Crystal	Symmetry	System	Functional	Remark	Result
CuCd6InO8	P-42m	-	N12	-	density of states within about 0.4 eV of the Fermi level 0.301 states/eV per atom; spin polarisation near the Fermi level -26.16 %; largest spin moment on one atom 0.210 μB
V2CoAl	I4/mmm	-	HSE06	-	density of states within about 0.4 eV of the Fermi level 0.372 states/eV per atom; spin polarisation near the Fermi level -8.25 %; largest spin moment on one atom 1.500 μB
Mn3CoSi	P213	-	PET-OMat-S (machine-learned potential)	without LO-TO splitting	highest zone-center phonon frequency 382 cm-1
BaTiN2	P4/nmm	V substituting for Ti, 1 in 8	r²SCAN	doubtful: the moment doesn't fit the electron count, so bands are partly filled on this k-mesh	net spin moment of the cell 0.778 μB; largest spin moment on one atom 0.571 μB
Zr2TaS6	C2/m	-	r2SCAN+D3(BJ)	-	density of states within about 0.2 eV of the Fermi level 0.322 states/eV per atom
TiPd12Sn3	P4/mmm	Sb incorporated on the Sn sublattice (Sb_Sn) (site 2 of 2), 1 out of 6	vdW-DF-cx	-	density of states within about 0.4 eV of the Fermi level 0.342 states/eV per atom
(1 0 0) Rh3In surface	I4/mmm	7.9 Å slab	HISS	-	computed band gap 0.0 eV
In4NP3	Pmm2	neutral P-on-N antisite defect (P_N), 32-atom supercell	r²SCAN	-	computed gap between filled and empty levels 0.153 eV
Y2Sc2BBr5	C2/m	neutral Sc-on-Y antisite, 30-atom cell, from the pure elements	PBEsol	-	formation energy 0.2 eV
Au3Ge2	P-1	-	PBEsol	-	lattice constant a 5.297 Å; lattice constant b 5.643 Å; lattice constant c 6.735 Å; density 13.27 g/cm³; mean distance to the nearest neighbour 2.593 Å; shortest distance between two atoms 2.559 Å
In2GaTe2Se	I4mm	-	PBEsol	-	volume 26 Å³/atom
Au2CuSn3	Cmcm	(110) surface, 8.3 Å film	PBEsol	-	work function 4.4 eV
Au4Ga3Sn3	P3m1	neutral Au-site vacancy (V_Au) (site 1 of 4), 40 atoms per supercell, pure elements as reference	TPSS	doubtful: it includes the strain energy of another functional's geometry	formation energy 0.4 eV
LaRhP	I41md	Sb incorporated on the P sublattice (Sb_P), 1 out of 10	PBEsol	-	density of states within about 0.4 eV of the Fermi level 0.581 states/eV per atom
In2Ga4PAs5	Cm	neutral In vacancy (next to 2 As and 2 P), 36-atom cell	r²SCAN	-	mean outward shift of the defect site's first shell of neighbours -0.215 Å; largest shift of a host atom 0.331 Å
SrRuIrSi2	I-4m2	-	MACE-MPA-0 (machine-learned potential)	-	volume 18 Å³/atom
Pt2S2SeTe	P2/m	neutral S-on-Se antisite, 24-atom cell	rVV10	-	density of states within about 0.4 eV of the Fermi level 0.297 states/eV per atom
(1 1 0) Ti3MoCu2 surface	P4/mmm	4.4 Å slab	HSE06	-	density of states within about 0.2 eV of the Fermi level 0.578 states/eV per atom
(1 0 0) SrGeOSe2 surface	P212121	7.0 Å slab	r²SCAN	-	electron affinity 2.9 eV
Ir2AuZn3	Cmmm	neutral Zn-on-Ir antisite defect (Zn_Ir), 24-atom supercell	r²SCAN	-	density of states within about 0.4 eV of the Fermi level 0.266 states/eV per atom
(1 0 1) ZrV2Ga4 surface	I4/mmm	12.0 Å slab	PBEsol	-	work function 4.7 eV
GaAlP2	C2	Ni incorporated on the Al sublattice (Ni_Al) (site 2 of 4), 1 out of 8	r²SCAN	-	lattice constant a 7.729 Å; lattice constant b 21.56 Å; lattice constant c 5.464 Å; mean distance from the doped site to its 4 nearest neighbours 2.219 Å; change in volume per atom -1.472 %
(0 0 1) TaRh2 surface	Cmcm	9.7 Å slab	HSE06	doubtful: it includes the strain energy of another functional's geometry	surface energy 2.7 J/m2
Rb2NiSb2	Cmcm	-	PBEsol	without LO-TO splitting	highest zone-center phonon frequency 277 cm-1